DFT results

BaPd2Ge [Cmcm] was studied in r2SCAN meta-GGA, where its imaginary part of the interband dielectric function at 3 eV equals 9.6 and its imaginary part of the interband dielectric function at 5 eV equals 5.2.
TiPt [Cmcm, #63] was studied in r2SCAN meta-GGA, where its imaginary part of the interband dielectric function at 3 eV equals 17 and its imaginary part of the interband dielectric function at 5 eV equals 13.
SrSnGe [P6_3/mmc, #194] was studied in r2SCAN meta-GGA, where its imaginary part of the interband dielectric function at 0.5 eV equals 6.6, its imaginary part of the interband dielectric function at 0.75 eV equals 7.9, its imaginary part of the interband dielectric function at 1 eV equals 9.5, its imaginary part of the interband dielectric function at 1.25 eV equals 9.5, its imaginary part of the interband dielectric function at 1.5 eV equals 12 and its imaginary part of the interband dielectric function at 2 eV equals 19.
ScIrPtZn [Pmmm, #47] was studied in r2SCAN meta-GGA, where its imaginary part of the interband dielectric function at 3 eV equals 17 and its imaginary part of the interband dielectric function at 5 eV equals 9.2.
YMg2Ag [Cmcm, #63] was studied in r2SCAN meta-GGA, where its imaginary part of the interband dielectric function at 0.5 eV equals 74, its imaginary part of the interband dielectric function at 0.75 eV equals 51, its imaginary part of the interband dielectric function at 1 eV equals 33, its imaginary part of the interband dielectric function at 1.25 eV equals 32, its imaginary part of the interband dielectric function at 1.5 eV equals 29 and its imaginary part of the interband dielectric function at 2 eV equals 17.
Within r2SCAN meta-GGA, Ca2Pd3AgAs4 [P-4m2] is found to have an imaginary part of the interband dielectric function at 3 eV of 7.6 and an imaginary part of the interband dielectric function at 5 eV of 6.3.
Ti3CAsN [P-3m1, #164] was studied in r2SCAN meta-GGA, where its imaginary part of the interband dielectric function at 0.5 eV equals 84, its imaginary part of the interband dielectric function at 0.75 eV equals 71, its imaginary part of the interband dielectric function at 1 eV equals 55, its imaginary part of the interband dielectric function at 1.25 eV equals 31, its imaginary part of the interband dielectric function at 1.5 eV equals 28 and its imaginary part of the interband dielectric function at 2 eV equals 18.
SrAgIn [Pnma, #62] was studied in r2SCAN meta-GGA, where its imaginary part of the interband dielectric function at 3 eV equals 7.1 and its imaginary part of the interband dielectric function at 5 eV equals 3.0.